At the PBEsol level, tetragonal K<sub>3</sub>In<sub>2</sub>Br<sub>5</sub> (I4/mmm, #139) shows a formation enthalpy of -1.4 eV/atom.
At the HSE06 level, trigonal Mg<sub>2</sub>PbS<sub>3</sub> (P-3m1, #164) shows a computed band-gap energy of 1.9 eV.
At the HSE06 level, orthorhombic In<sub>3</sub>Al<sub>2</sub>P<sub>4</sub>Sb (Imm2, #44) shows a computed minimum direct band gap of 1.215 eV.
At the TPSS level, Ti2SiC (P4/mmm) (+1% uniaxial strain along [100]) shows a computed band-gap energy of 0.0 eV.
At the rVV10 level, trigonal Hf<sub>2</sub>ZrSe<sub>2</sub>Te<sub>4</sub> (P3m1, #156) (+0.8% uniaxial deformation along [11-20]) shows a DOS within ~0.2 eV of E<sub>F</sub> of 0.229 states/eV per atom, an energy difference ΔE with respect to the unstrained lattice of 0.341 meV per atom and a σ (uniaxial, tension positive) of 0.544 GPa.
At the G0W0+BSE level, RbK2Cl3 (P-3m1) shows an exciton binding energy (lowest direct state) of 1.128 eV, an E<sub>X</sub> (lowest bright state) of 7.243 eV and a refractive index at 589 nm including excitonic effects of 1.562.
At the PBEsol level, tetragonal ordered Sc<sub>0.625</sub>Ga<sub>0.375</sub>N (P4mm, #99) shows a formation enthalpy of -1.3 eV/atom.
According to r2SCAN, tetragonal Ca<sub>2</sub>OTe (I-42d, #122) (remark: without LO-TO splitting) has an ω<sub>max</sub>(Γ) of 427 cm⁻¹.
According to r2SCAN, hexagonal La<sub>2</sub>Zn<sub>2</sub>I (P-6m2, #187) has a V/N of 29 Å^3/atom.
At the r2SCAN+SOC level, Zr2VSi2 (P4/mbm) (on the lattice of Nb2VSi2) shows a DOS within ~0.2 eV of E<sub>F</sub> of 0.465 states/eV per atom.
At the PBEsol level, tetragonal Ti<sub>4</sub>Mo<sub>4</sub>C<sub>3</sub>N (I4mm, #107) shows an elastic constant C<sub>33</sub> of 497.7 GPa, an elastic constant C<sub>44</sub> of 109.1 GPa, a Poisson's ratio ν<sub>H</sub> in the Hill approximation of 0.272, a polycrystalline longitudinal sound velocity of 7.782 km/s, a v<sub>t</sub> (polycrystal) of 4.354 km/s and a θ<sub>D</sub> from the mean sound velocity of 629.7 K.
According to PBEsol, hexagonal Ti<sub>6</sub>AuAs<sub>2</sub> (P-62m, #189) has a DOS within ~0.2 eV of E<sub>F</sub> of 0.703 states/eV per atom, a shear modulus (VRH average) of 74.03 GPa, a Young's modulus (Voigt–Reuss–Hill average) of 190.4 GPa, an elastic constant C<sub>11</sub> of 253.9 GPa, an elastic constant C<sub>12</sub> of 111.2 GPa and an elastic constant C<sub>13</sub> of 104.0 GPa.
At the PBEsol level, orthorhombic Al<sub>3</sub>PSb<sub>2</sub> (Imm2, #44) (biaxial ε<sub>∥</sub> = +3%, (001) plane) shows a computed band-gap energy of 0.7 eV.
According to PBEsol+SOC, rhombohedral Cd<sub>3</sub>MnSe<sub>4</sub> (R3m, #160) (remark: not the ground state) has a highest spin magnetic moment among all atomic sites of 4.333 μ_B and a maximum magnitude of the site-projected orbital moment of 0.010 μ_B.
At the PBEsol+SOC level, rhombohedral Y<sub>2</sub>CrN (R-3m, #166) shows a DOS within ~0.2 eV of E<sub>F</sub> of 0.954 states/eV per atom, a highest spin magnetic moment among all atomic sites of 3.765 μ_B and a maximum magnitude of the site-projected orbital moment of 0.024 μ_B.
According to HSE06, rhombohedral Ti<sub>2</sub>Pt<sub>2</sub>GeSi (R3m, #160) (-0.75% uniaxial deformation along [0001]) has a computed band-gap energy of 1.6 eV.
According to PBEsol, tetragonal ordered Hf<sub>0.5</sub>Zr<sub>1.5</sub>Zn (P4mm, #99) has a DOS within ~0.2 eV of E<sub>F</sub> of 1.023 states/eV per atom, a direction-averaged Drude plasma frequency of 4.107 eV, an in-plane Drude plasma frequency of 4.496 eV, a Drude plasma energy ħω_p along the c axis of 3.189 eV, a ⟨ρλ⟩ (orientational average) of 10.78 10⁻¹⁶ Ω m² and a resistivity–mean free path product in the basal plane of 9.177 10⁻¹⁶ Ω m².
At the LDA level, hexagonal BaMgOPo (P6<sub>3</sub>mc, #186) (biaxial ε<sub>∥</sub> = +3%, (0001) plane) shows a V/N of 28 Å^3/atom.
According to rSCAN, orthorhombic InGa<sub>2</sub>Al<sub>2</sub>Sb<sub>5</sub> (Imm2, #44) (remark: doubtful: it includes the strain energy of another functional's geometry) has a formation enthalpy of -0.2 eV/atom.
According to PBEsol, Al2NP (R3m) (-3% biaxial strain in the (0001) plane) has a lowest zone-centre optic mode frequency (negative when imaginary) of 144.3 cm⁻¹.
According to LDA, orthorhombic MgScTiCSn (Pmmm, #47) has a formation enthalpy of -0.5 eV/atom.
At the r2SCAN level, cubic Pt<sub>7</sub>Ni (Fm-3m, #225) shows a lowest zone-centre optic mode frequency (negative when imaginary) of 77.64 cm⁻¹.
At the optPBE-vdW level, tetragonal Sc<sub>3</sub>Ru<sub>2</sub>Si (P4/mmm, #123) shows a computed band-gap energy of 0.0 eV.
At the r2SCAN level, orthorhombic Mo<sub>2</sub>Nb<sub>2</sub>CN<sub>3</sub> (Pmm2, #25) shows a ρ of 8.525 g/cm3, an average nearest-neighbor distance of 2.201 Å, a unit cell dimension a of 2.841 Å, a lattice parameter b of 2.924 Å, a lattice parameter c of 10.12 Å and a mean distance d<sub>avg</sub> of the 6 nearest atoms from the Mo site of 2.198 Å.